Computed values

Calculations on a rearranged configuration of clean monoclinic ZrO2(001) after F-for-O substitution (0.9 O nm⁻², 2 F per O) (1.07 nm² surface cell) with r2SCAN+rVV10 (remark: a rebuilt layer, which a real surface needn't reach; from a provisional projection) yield an avg. ICOHP (Zr–O back bonds, intact), before modification, surface Zr binding 1 added F of -4.54 eV and a mean ICOHP of remaining zirconium–oxygen back bonds after the modification at surface Zr attached to 1 added F of -4.57 eV.
With r2SCAN with HSE06 band edges, we obtain for Fe on Ti's site in rhombohedral BaTiO3 in R3m (remark: less sure for a partly filled d or f shell; a charge may not be stable; the host's gap is unsure; this method missed its lab check) a charge-state transition level (+2/+1) referenced to the VBM of 0.81 eV and a charge-state transition level (+2/+1) under the CBM of 3.15 eV.
With DFT-HSE06, we obtain for aluminum-site gallium neighboring aluminum-site boron in wurtzite AlN in P6_3mc, hexagonal (charge +1, spin 1/2, about C1 symmetry, nucleus: Al with 4 N at 1.87 to 1.90 Å, 1.9 Å from the atom with the most spin) (remark: the isotropic part lacks core polarization) an aluminum-27 A-tensor principal value closest to zero of -21.7 MHz, an aluminum-27 A-tensor principal value ranked second by magnitude of -25.5 MHz and a ²⁷Al principal hyperfine constant A_ii (largest in magnitude) of -26.2 MHz.
Calculations on a native carbon interstitial neighboring silicon-site scandium in 4H-SiC in P6_3mc, hexagonal (global-minimum configuration found for each charge state) with DFT-HSE06 (remark: not checked against measurements) yield a relaxation volume in charge state 0 of 19.4 Å³, a slope of the defect formation energy versus biaxial strain in the (001) plane (tensile positive) for charge state 0 of -717 meV/%, a minimum ∂E_form/∂ε over orientations, uniaxial tension along [100] with lateral relaxation, charge state 0 of -331 meV/% and a strain sensitivity of the defect formation energy under [100] uniaxial tensile stress, signed maximum over orientations (q = 0) of -189 meV/%.
With DFT-PBEsol, we obtain for a supported Re_2 cluster on a single layer of WS2 (unreacted adsorbed state) (remark: the same calculation in r2SCAN+rVV10 missed its lab check; rests on an intact structure that is metastable against reacting with the surface) a ΔE(upright or heaped − flat-lying) of -0.71 eV.
With G0W0@ωB97X-D3(BJ)//ωB97X-D3(BJ), we obtain for gaseous SnCl3(NSi2H6) (name: trichloro(disilylamido)tin) (remark: not checked against measurements) an electron binding energy of occupied level 8, numbered downward from the highest with degenerate levels taken together of 14.3 eV, an electron binding energy of occupied level 9, numbered downward from the highest with degenerate levels taken together of 14.6 eV, an electron binding energy of occupied level 10, numbered downward from the highest with degenerate levels taken together of 16.9 eV, an electron binding energy of occupied level 11, numbered downward from the highest with degenerate levels taken together of 18.1 eV, an electron binding energy of occupied level 12, numbered downward from the highest with degenerate levels taken together of 18.9 eV and an electron binding energy of occupied level 13, numbered downward from the highest with degenerate levels taken together of 25.2 eV.
With DFT-r2SCAN, we obtain for bulk ZnTe (F-43m) in which 3.12% of the tellurium sites are occupied by bromine (impurity density 5.6×10²⁰ cm⁻³) (ordered neutral dopants, r2SCAN+rVV10 lattice parameters of the pristine host, spin-orbit coupling neglected) (remark: the same calculation in HSE06 missed its lab check; the sampled k-points may miss some valleys) a blue shift of the absorption edge of the undoped host at the same electron concentration in jellium of 0.623 eV, an electron optical mass in the jellium-doped pure host at equal carrier density of 0.251 m0 and an unscreened plasma energy E_p of the undoped host with an equal conduction-electron density on a uniform positive background of 1.75 eV.
Calculations on an MFM capacitor at V = 0 (film: Pca21 HfO2 (001), both electrodes: TiN (111) with Ti termination) (8 cation planes thick, rock-salt TiN strained to fit the film, abrupt single-domain model, polarization counted from cubic fluorite, with 1/2 O removed and 1/2 F added for each outermost cation at its top interface, polarized toward the top interface) with RPBE on r2SCAN+rVV10 geometries (remark: not checked against measurements; includes any change in the interface's reconstruction) yield an energy change from the stoichiometric interface (relative to O2 and F2 at 0 K, uncorrected) of 0.55 eV per O replaced.
With RPA@PBEsol//r2SCAN+rVV10, we obtain for the reaction O(surface) + H2S(g) → S(surface) + H2O(g) on initially bare α-Al2O3(1-102), after replacing 0.8 O per nm² by S (1.22 nm² surface cell) (remark: not checked against measurements) an average ΔE of reaction over the coverage range from zero to the present coverage of 0.68 eV.
Calculations on a free-standing 1.68 nm thick (100) film of PtSi in Pnma (24 atomic layers, both faces Si-terminated and cut 0.96 Å above the next Pt layer) with RPBE on rescaled r2SCAN geometries yield a density of states at the Fermi level of 0.276 states/(eV atom).
With transition-state theory on RPBE//r2SCAN+rVV10, we obtain for the reaction SiH3* → SiH2* + H* (further dissociation; following SiH3(NiPr2) → SiH3* + NiPr2*; the grafted Si is bonded to no atom of the surface) on unpassivated TiN(100) surface (1.16 nm² surface cell) (remark: not checked against measurements) a log₁₀ of the first-order rate constant for barrier crossing at 100 °C, in s⁻¹ of -3.3, a log₁₀ of the first-order rate constant for barrier crossing at 200 °C, in s⁻¹ of 0.0, a log₁₀ of the first-order rate constant for barrier crossing at 300 °C, in s⁻¹ of 2.1 and a log₁₀ of the first-order rate constant for barrier crossing at 400 °C, in s⁻¹ of 3.6.
Calculations on magnesium-site iridium in MgZnO2 in Pmc2_1, orthorhombic (atomically ordered alloy) with DD-RSH-CAM (remark: spin-orbit coupling matters here, and is left out; less sure for a partly filled d or f shell; the host's gap may be too wide) yield a charge-state transition level (0/-1) referenced to the VBM of 5.40 eV and a charge-state transition level (0/-1) under the CBM of 0.33 eV.
Calculations on the gas-phase addition MoO2Cl2 + SiCl(CH3)3 → MoO(Si(CH3)3(O))Cl3 with PBE0-D3(BJ)//ωB97X-D3(BJ) (remark: not checked against measurements) yield a singlet TS enthalpy relative to isolated reactants (T = 298 K) of 81.5 kJ/mol.
Calculations on the gas-phase reaction CoCp2 + SiCl(OSiH3)3 → CoCpCl + Si(OSiH3)3(cyclo[CHCHCHCHCH]) (second reactant: a molecular model of a chloride; surface modeled: silica) with ωB97X-D3(BJ) yield a ΔS‡_quartet at 298 K and 1 bar versus separated reactants of -210.1 J/(mol K) and a change in zero-point energy from the separated reactants to the quartet-path transition state of 6.1 kJ/mol.
With DFT-r2SCAN, we obtain for an O atom (bonded to 1 In and 4 Zn; 3.57 Å from the defect) at interstitial H (charge -1; as H on metal; nearest metals Zn at 1.7 Å, In at 1.8 Å, Zn at 2.7 Å, Zn at 2.8 Å and Zn at 3.0 Å) in amorphous In-Ga-Zn oxide (In:Ga:Zn = 2:1:3) (remark: such values missed their lab check; a learned potential made the glass; usually not the lowest form at this charge; includes a lasting rearrangement of the glass) a C_Q(¹⁷O) of -1.85 MHz and a η (EFG) of 0.52.
Calculations on the band of the Si-O stretch of OH bonded to Si (mixed with the bend of OH bonded to Si; motion of the slab's own bonds; the lower in wavenumber of 2 such; 2 modes per cell) at the reacting site before the step O-SiMe3* + AlMe2(OiPr) → O-AlMe(OiPr)* + SiMe4 (earlier: SiMe3(NMe2) binds at O-H and loses NMe2 as HNMe2) on α-cristobalite SiO2(101) with a single-silanol density of 4.9 nm⁻² (cell area 1.6 nm²) with DFT-PBEsol (remark: not checked against measurements) yield an IR intensity per cell from the dynamic dipole normal to the surface of 250 km/mol.